Calculated properties

| formula | symmetry | theory | remark | net spin moment [μB/atom] |
|---|---|---|---|---|
| Zn8Te7Se | P-42m | r2SCAN+rVV10 | - | 0.0 |
| monoclinic TbSe2 | P21/c | r2SCAN | 4f moments left out | 0.0 |
| Zr6Ni16Ge7 | Fm-3m | r2SCAN | - | 0.0 |
| SrNiAl2 | Cmcm | r2SCAN | - | 0.0 |